* TiSnO4 [Cmmm]: r²SCAN+U ρ 5.66 g/cm^3, signed distance to the hull of all other phases (positive above) 20 meV/atom
* orthorhombic RuTaO₄ [Cmmm, no. 65]: DFT-r2SCAN shear modulus μ 84 GPa, Young's modulus of elasticity 226 GPa
* In8As7P [F-43m]: r²SCAN+rVV10 vdW-corrected r2SCAN ω_min over optical modes at Γ and cell-doubling modes 36 cm-1
* CaSc2O4 [Pnma]: DD-RSH-CAM calculated E_gap 6.65 eV
* cubic YPd₂In [Fm3̄m, no. 225]: DFT-r2SCAN phonon-limited resistivity at 300 K along the most conductive direction (r2SCAN, with any spin-orbit correction) 22.36 μΩ·cm
* monoclinic Cu₂ZnSiTe₂S₂ [C2, no. 5]: DFT-HSE06 calculated E_gap 1.83 eV
* tetragonal Ba₂InO₃F [P4/nmm, no. 129]: DFT-r2SCAN volume per atom 17.4 Å^3/atom
* cubic In₃GaSb₄ [P4̄3m, no. 215]: G0W0@HSE06 with spin-orbit coupling signed inversion gap at the G0W0 level (negative when bands are inverted) 0.15 eV, energy margin of the class assignment at the G0W0 level 0.15 eV